DFT results

compound; space group; method; remark; result
MgBeSn2P4(101) slab; #82; r²SCAN; may be polar; surface energy 1.03 J/m²
La5GaTe4; #87; r2SCAN+rVV10; -; "width of the hyperbolic range of photon energy 0.00 eV; chroma C* 12; lightness L* 60; redness a* 4; yellowness b* 11; least plasma energy over polarisations 2.82 eV"
ZnSiAsP; #24; derived from AMSET without the carriers' screening of phonons (r2SCAN's bands fitted to HSE06's, with spin-orbit coupling), and from the phonons' Boltzmann equation (r2SCAN); -; peak figure of merit with electrons at 600 K for the lattice scaled from 300 K 0.2079
MgGaAl; #141; r²SCAN; -; "density 3.76 g/cm³; energy above competing phases 77 meV/atom; cohesive energy 2.76 eV/atom; states at Fermi level 0.38 per eV per atom"
Nb6GeC3; #11; r²SCAN; -; "ratio of the second-greatest to the greatest of the three principal plasma energies 0.65; share of sunlight that a flat surface absorbs 42 %; transmittance of daylight through a film 10 nm thick 21 %; plasmonic quality −ε1/ε2 at 633 nm 0.00; reflectance at 633 nm 56 %; contrast of the reflectance between polarisations at 633 nm 2 points"
Mn2VO5; #15; HSE06; -; calculated least direct gap 1.71 eV
TaZn2Ga; #123; r²SCAN; -; volume 14.8 Å³ per atom
CaLa2TiO6; #14; HSE06; -; net magnetic moment 0.00 μB per atom